Calculated properties

Compound & Space group & Case & Theory & Theoretical Eg^dir [eV] \\
\hline
XeCl₄ & I4/m & at 4 GPa & r2SCAN+D3(BJ)-ATM & 1.776 \\